BaV₃O₈ (space group P2₁/m)
functional: LDA+U
largest spin moment on one atom: 0.973 μB

MgSc2MnO6 (space group R-3), (11-20) surface, 7.9 Å film
functional: GGA-PBEsol
largest spin moment on one atom: 2.513 μB

3R beta-CuCNS (space group R3m), tellurium atom occupying a copper lattice site (Te_Cu), 1 in 8
functional: GGA-PBEsol
remark: doubtful: differences from other cells or methods may come from unequal k-meshes, smearings or other settings
largest spin moment on one atom: 0.195 μB

CuMnBiSe₃ (space group P2₁/m), (100) facet, 15.1 Å film
functional: r²SCAN
remark: not the ground state
largest spin moment on one atom: 4.422 μB

Cd₄FeOSe₄ (space group I-4)
functional: TPSS
largest spin moment on one atom: 3.302 μB

CuC₄N₂H₄Cl₂ (space group C2/m)
functional: PBEsol+SOC
largest spin moment on one atom: 0.512 μB
largest orbital moment on one atom, in size: 0.020 μB

PbCuF₄ (space group C2/m), (010) facet, 11.5 Å film
functional: GGA-PBEsol
largest spin moment on one atom: 0.682 μB

NiAs-type BaO (space group P63/mmc), Lu substituting for Ba, 6.25% Lu
functional: GAM
largest spin moment on one atom: 0.017 μB

Ba2NiF6, (0001) film, about 9 Å thick (on the ordered crystal's own axes), with Ca for the outermost Ba
functional: r²SCAN
largest spin moment on one atom: 1.721 μB

Ag₂RuBr₆, free-standing 2D crystal
functional: GGA-PBEsol
largest spin moment on one atom: 0.967 μB

InCrO₃ (space group R-3), (0001) facet, 9.4 Å film
functional: r2SCAN+rVV10
largest spin moment on one atom: 2.573 μB

FeTi₂O₅ (iron dititanate) (space group P-1), neutral titanium vacancy (V_Ti), 32-atom cell
functional: GGA-PBEsol
largest spin moment on one atom: 3.652 μB